Computed values

According to r2SCAN+rVV10+SOC, a (010) slab of monoclinic SrTaF7 (No. 11) (7.2 Å film) has an ionization potential of 9.82 eV.
At the BEEF-vdW level, a (010) slab of monoclinic Tl3SeF (No. 11) (6.3 Å film) shows an ionization potential of 4.55 eV.
According to DFT (r2SCAN), the (111) surface of Tl2ReCl6 (Fm-3m) (16.9 Å film) (remark: not the ground state) has an ionization potential of 6.18 eV.
According to HISS, a (010) slab of monoclinic TiSiO4 (No. 14) (8.8 Å film) has an ionization potential of 9.65 eV.
According to DFT (LDA), a 2D form of triclinic CuC4NH3I (No. 2) (1 layer) has an ionization potential of 4.47 eV.
At the DFT (r2SCAN) level, a (010) slab of orthorhombic Cu2GeS3 (No. 36) (9.6 Å film) shows an ionization potential of 5.09 eV.
At the DFT (LDA) level, a (11-20) slab of hexagonal Sc4C2SSe (No. 187) (6.9 Å film) shows an ionization potential of 4.45 eV.
According to DFT-PBEsol, a (101) slab of tetragonal Cu2CoBr4 (No. 121) (14.8 Å film) has an ionization potential of 5.39 eV.
At the r2SCAN+D3(BJ)-ATM level, a neutral S-on-P antisite in a sheet of CaPS3 (40-atom cell) (remark: doubtful) shows an ionization potential of 5.54 eV.
According to DFT-PBEsol, a (100) slab of tetragonal ordered MgS0.8Se0.2 (No. 139) (5.6 Å film) has an ionization potential of 4.10 eV.
According to revTPSS, a 2D form of orthorhombic BSe (No. 42) (3 layers) has an ionization potential of 5.39 eV.
According to r2SCAN+D4, a (001) slab of tetragonal NaMgSb (No. 129) (7.6 Å film) has an ionization potential of 3.27 eV.
According to r2SCAN+D3(BJ), a (100) slab of orthorhombic Ag2GeS2Se (No. 36) (11.8 Å film) has an ionization potential of 5.71 eV.
According to DFT (r2SCAN), a (10-10) slab of hexagonal BaTlSb (No. 186) (12.6 Å film) has an ionization potential of 3.28 eV.
According to hybrid DFT (HSE06), a (010) slab of orthorhombic TeO2 (No. 43) (7.9 Å film) has an ionization potential of 7.11 eV.
At the DFT (r2SCAN) level, the (001) surface of LiO2 (Pa-3) (9.6 Å film) shows an ionization potential of 5.09 eV.
According to DFT (r2SCAN), a (100) slab of monoclinic ordered InCl0.6I0.4 (No. 12) (19.0 Å film) has an ionization potential of 5.26 eV.
According to hybrid DFT (HSE06), Se substituting for Te in a sheet of WTe2 (12.5% Se) (remark: doubtful) has an ionization potential of 5.09 eV.
According to DFT (LDA), the (010) surface of Pb2SnS3 (Pmmn) (6.2 Å film) has an ionization potential of 4.42 eV.
According to PBEsol+D3(BJ), a sheet of In2SeS (Imm2) (2 layers) has an ionization potential of 5.79 eV.
According to hybrid DFT (HSE06), a (100) slab of triclinic HgTl4S2 (No. 2) (15.5 Å film) has an ionization potential of 4.58 eV.
At the LAK level, a nitrogen dopant on an oxygen site in a sheet of CrOCl (12.5% N) shows an ionization potential of 6.78 eV.
According to vdW-DF2, a 2D form of monoclinic SnPtSSe3 (No. 8) (2 layers) (remark: doubtful) has an ionization potential of 6.19 eV.
According to DFT-PBEsol, a (11-20) slab of hexagonal HCoOCl (No. 186) (6.6 Å film) has an ionization potential of 5.45 eV.
At the DFT-PBEsol level, a (100) slab of monoclinic Cs2SrSn2S4 (No. 12) (7.9 Å film) shows an ionization potential of 4.69 eV.
According to DFT (r2SCAN), a (010) slab of orthorhombic ordered Ba0.5Ca0.5O (No. 62) (7.3 Å film) has an ionization potential of 2.91 eV.
At the HSE06@PBE level, a 2D form of monoclinic SnGeSSe (No. 11) (1 layer) shows an ionization potential of 5.00 eV.
At the DFT (LDA) level, a 2D form of AsSe2 shows an ionization potential of 5.23 eV.
According to MS-PBEl, a (110) slab of tetragonal Al2GeTe (No. 122) (19.0 Å film) has an ionization potential of 4.89 eV.
According to HISS, a (0001) slab of hexagonal Ba3AlN3 (No. 176) (11.1 Å film) has an ionization potential of 3.34 eV.
At the hybrid DFT (HSE06) level, a (010) slab of monoclinic SrCa5Se6 (No. 12) (12.6 Å film) shows an ionization potential of 4.97 eV.
According to DFT (r2SCAN), a (100) slab of tetragonal Ca4GeS5 (No. 79) (8.9 Å film) has an ionization potential of 4.44 eV.